DFT results

r2SCAN gives Sr5Mg18Si13 (space group P-62m) a bulk modulus of 56 GPa.
HSE06 gives monoclinic Ni3Pt2 (space group #6) a computed band gap of 0.00 eV.
r2SCAN gives BaNb(PO4)2 (space group C2/m) a mean Bader charge (Ba) of 1.72 e, a mean Bader charge (Nb) of 2.62 e, a mean Bader charge (P) of 3.89 e and a mean Bader charge (O) of -1.51 e.
r²SCAN+U gives monoclinic Ca2AgPuO6 (space group #12) a volume of 14.5 Å³/atom.
r2SCAN predicts that monoclinic Cs2PdH4F10 (space group #14) has a field gradient Vzz (Cs) of 3.22 ×10²¹ V/m², a field gradient's asymmetry (Cs) of 0.02, a quadrupole coupling size (Cs) of 0.267 MHz and a highest NQR line (Cs) of 0.057 MHz.
r²SCAN+rVV10 predicts that GaSiTe4 (space group I-4) has a colour CIELAB (L*) of 61, a colour CIELAB (a*) of -4, a colour CIELAB (b*) of -5 and a colour CIELAB (C*) of 6.
r²SCAN+rVV10 gives rhombohedral Rb3Y3HfS8 (space group #166) a volume of 27.8 Å³/atom.
r²SCAN+U predicts that orthorhombic Mn3GeO4 (space group #31) has a gap slope with pressure of -25.9 meV/GPa, a computed gap slope with log volume of 2.25 eV, a log moment slope with log volume of 0.16 and a hydrostatic bulk modulus of 86.8 GPa.
r2SCAN predicts that Pt3GaB (space group R32) has an energy of formation of -0.45 eV/atom.
r2SCAN predicts that Mg2Co3Cu (space group R-3m) has a field gradient Vzz (Mg) of -0.27 ×10²¹ V/m², a field gradient's asymmetry (Mg) of 0.00, a quadrupole coupling size (Mg) of 1.28 MHz, a highest NQR line (Mg) of 0.384 MHz, a field gradient Vzz (Co) of -3.96 ×10²¹ V/m² and a field gradient's asymmetry (Co) of 0.78.
r²SCAN+U predicts that Tl2UBr2Cl4 (space group C2/m) has an energy of formation of -1.61 eV/atom.
r²SCAN+rVV10 gives Ag2TeS (space group Cm) a mean electron mass of 0.16 m_e.
r2SCAN gives tetragonal TiNi2Zn (space group #123) a plasma frequency of 4.63 eV, a rms Fermi velocity of 3.75 ×10⁵ m/s, a resistivity times mean free path of 9.05 ×10⁻¹⁶ Ω m², a lowest plasma frequency of 4.30 eV, a highest plasma frequency of 4.79 eV and a resistivity times mean free path along best axis of 8.43 ×10⁻¹⁶ Ω m².
r2SCAN predicts that Ni3In2Se2 (space group R-3m) has a reflectance (450 nm) of 42 %, a reflectance (550 nm) of 46 %, a reflectance (633 nm) of 44 % and a reflectance (650 nm) of 43 %.
r2SCAN gives Sc4Au3Ga (space group R-3m) a colour CIELAB (L*) of 70, a colour CIELAB (a*) of 0.00, a colour CIELAB (b*) of -2 and a colour CIELAB (C*) of 2.
r²SCAN+rVV10 gives monoclinic Ba6RhF (space group #12) a resistivity times mean free path along worst axis of 47.1 ×10⁻¹⁶ Ω m² and a spin polarisation of current of 10 %.